DFT results

formula; system; method; remark; result
regular Hf-O bond near the interface of monoclinic HfO2(001) on amorphous SiO2; 0.3 Å into the monoclinic HfO2 from interface 1, total charge 0, reaction: Hf-O + H2O → Hf-OH + H-O; r2SCAN + harmonic transition-state theory; "one path at one site in one model; only H's modes are counted; no tunnelling; not checked against measurements"; "forward-rate isotope ratio, H over D, at T = 125 °C 4.2; forward-rate isotope ratio, H over D, at T = 400 °C 2.5; kinetic isotope effect on the reverse rate constant, kH/kD, at 125 °C 3.6; kinetic isotope effect on the reverse rate constant, kH/kD, at 400 °C 2.4"
a-HfO2/a-InGa3Zn2O8 interface with a nearby oxygen vacancy; 2.0 Å into the amorphous HfO2 from interface 2, total charge +1, reaction: H in the O vacancy → the vacancy + H on a nearby anion; r2SCAN + harmonic transition-state theory; "one path at one site in one model; may include a change elsewhere in the stack; only H's modes are counted; no tunnelling; not checked against measurements"; "forward-rate isotope ratio, H over D, at T = 125 °C 1.9; forward-rate isotope ratio, H over D, at T = 400 °C 1.6"
regular Si-N bond near the interface of nitrided SiO2 on 4H-SiC(11-20); 0.8 Å into the 4H-SiC from interface 1, total charge 0, reaction: among the atoms of Si-N + H2O, a step that breaks Si-O and O-H and forms Si-O, Si-O and N-H; r2SCAN + harmonic transition-state theory; "one path at one site in one model; a more direct path may be much lower; only H's modes are counted; no tunnelling; not checked against measurements"; "forward-rate isotope ratio, H over D, at T = 125 °C 3.5; forward-rate isotope ratio, H over D, at T = 400 °C 2.3; kinetic isotope effect on the reverse rate constant, kH/kD, at 125 °C 3.1; kinetic isotope effect on the reverse rate constant, kH/kD, at 400 °C 2.1"
an N dangling bond (backed by three Ga) near the interface of Si3N4 on the polar faces of GaN; 0.8 Å into the GaN from interface 2, the N face, (000-1), of GaN against Si3N4, total charge 0, reaction: N-H → bare N + H on a nearby anion; r2SCAN + harmonic transition-state theory; "one path at one site in one model; only H's modes are counted; no tunnelling; not checked against measurements"; "forward-rate isotope ratio, H over D, at T = 125 °C 3.9; forward-rate isotope ratio, H over D, at T = 400 °C 2.4; kinetic isotope effect on the reverse rate constant, kH/kD, at 125 °C 3.7; kinetic isotope effect on the reverse rate constant, kH/kD, at 400 °C 2.3"
a regular O atom near the interface of amorphous Al2O3 on amorphous InGa3Zn2O8; 5.2 Å into the amorphous Al2O3 from interface 1, total charge +1, reaction: O-H → H on another O, sought towards the channel's middle; r2SCAN + harmonic transition-state theory; "one path at one site in one model; the reactants have a lower arrangement; only H's modes are counted; no tunnelling; not checked against measurements"; "forward-rate isotope ratio, H over D, at T = 125 °C 3.5; forward-rate isotope ratio, H over D, at T = 400 °C 2.3"
silicon dangling bond backed by one germanium, one oxygen and one silicon atom near the interface of HfO2/SiO2 on Si0.5Ge0.5(001) strained to the silicon lattice; 0.4 Å into the Si0.5Ge0.5 from interface 4, the lower (001) face of Si0.5Ge0.5 against SiO2, total charge 0, reaction: Si• + H2 → Si-H + H; r2SCAN + harmonic transition-state theory; "one path at one site in one model; the released atom ends up bonded, not free; only H's modes are counted; no tunnelling; the same calculation in HSE06 missed its lab check"; "forward-rate isotope ratio, H over D, at T = 125 °C 4.8; forward-rate isotope ratio, H over D, at T = 400 °C 2.8"
nitrogen vacancy near the interface of (0001)-oriented GaN with Al2O3; 1.5 Å into the GaN from interface 1, the Ga face, (0001), of GaN against Al2O3, total charge +2, reaction: H in the N vacancy → the vacancy + H on a nearby anion; r2SCAN + harmonic transition-state theory; "one path at one site in one model; only H's modes are counted; no tunnelling; not checked against measurements"; "forward-rate isotope ratio, H over D, at T = 125 °C 1.5; forward-rate isotope ratio, H over D, at T = 400 °C 1.4; kinetic isotope effect on the reverse rate constant, kH/kD, at 125 °C 5.3; kinetic isotope effect on the reverse rate constant, kH/kD, at 400 °C 2.8"
a regular Ge-Ge bond near the interface of nitrided GeO2 on Ge(001); 1.1 Å into the Ge from interface 2, total charge 0, reaction: among the atoms of Ge-Ge + H2O, a step that breaks Ge-Ge and O-H and forms Ge-H and Ge-H; r2SCAN + harmonic transition-state theory; "one path at one site in one model; a more direct path may be much lower; only H's modes are counted; no tunnelling; not checked against measurements"; "forward-rate isotope ratio, H over D, at T = 125 °C 5.1; forward-rate isotope ratio, H over D, at T = 400 °C 2.7; kinetic isotope effect on the reverse rate constant, kH/kD, at 125 °C 1.8; kinetic isotope effect on the reverse rate constant, kH/kD, at 400 °C 1.6"